[DFT-HSE06] monoclinic ZrO2, complex formed by zirconium-site gallium and zirconium-site lanthanum (remark: shallow levels aren't counted): lowest stable charge state = -2 e